Calculated properties

formula; symmetry; system; lab value; method; result
SrTiF₆ (strontium fluorotitanate); P3̄1c; -; -; r²SCAN+U; magnetic moment 0.00 Bohr magnetons per atom
BFS; R3m; -; -; rev-vdW-DF2; "density 2.48 g cm⁻³; decomposition energy (negative if stable) -14 meV atom⁻¹"
CCl₂Cr₃N; R3m; -; -; r²SCAN+rVV10; formation energy -0.83 eV per atom
cubic CsCdCl3; Pm-3m; -; CsCdCl3 (P63/mmc): density 3.96 g/cm³ (single crystal, measured density); DFT (PBE); "density 3.86 g cm⁻³; decomposition energy (negative if stable) 15 meV atom⁻¹; cohesion energy 2.67 eV per atom"
NORbSi; Iba2; -; -; r2SCAN meta-GGA; decomposition energy (negative if stable) 10 meV atom⁻¹
Fe₂MnSb; Fm3̄m; -; -; r2SCAN meta-GGA; "density 8.45 g cm⁻³; cohesion energy 3.56 eV per atom"
AsCoV; Pnma; -; -; r²SCAN linear response; "width of the magnon spectrum calculated by linear response 298 meV; linear-response Curie–Weiss temperature ΘCW -630 K; spin-wave speed c from linear-response exchange parameters 68.3 km s⁻¹"
Cl₅Lu₂STl; P2/c; no spin; -; DFT (PBE); V/N 32.1 Å³ per atom
Co₇Li₄O₁₄; C2/m; -; -; r²SCAN+U; formation energy -1.41 eV per atom
(H₃O)BPO₄(OH)·3H₂O; P1; -; -; r²SCAN+rVV10; formation energy -1.45 eV per atom
Cu7TlSn; P4/nmm; -; -; r2SCAN meta-GGA; magnetic moment 0.00 Bohr magnetons per atom
Mn2Fe2Co3Ni; P4/mmm; transition: Curie; -; PBE force theorem, Monte Carlo; magnetic ordering temperature TC (force theorem) 1564 K